## Hf2GeSb (P63/mmc), neutral Ge-on-Hf antisite, 32-atom cell, from the pure elements
PET-OMat-S (machine-learned potential) results
formation energy E_f: 2.68 eV